Calculated properties

Y$_{3}$CuGa$_{2}$Al$_{3}$ (P$\bar{6}$2m, no. 189)
functional: r²SCAN
remark: metallic, and in good metals electrons carry most of the heat
electronic thermal conductivity from the Wiedemann–Franz law at room temperature: 17 W/(m·K)
ratio of bulk modulus to shear modulus: 1.45
longitudinal acoustic velocity: 5.66 km s⁻¹
shear wave velocity: 3.39 km s⁻¹
mean acoustic wave velocity: 3.75 km s⁻¹
Debye temperature T$_{D}$: 413 K
minimum lattice contribution to the thermal conductivity: 0.95 W/(m·K)